Simulation summary

Crystal  System  Method  Effective coordination number of Ta  Mean bond length of Ta [Å]  Effective coordination number of Zr  Mean bond length of Zr [Å]  Effective coordination number of Ca  Mean bond length of Ca [Å]
monoclinic (P21/c) ZrO2 with Ca on 3.12% of the cation sites and Ta on 6.25% of the cation sites  stress-free, one quasi-random Zr29Ta2CaO64 cell  r2SCAN+rVV10  6.7  2.048  6.7  2.140  6.8  2.293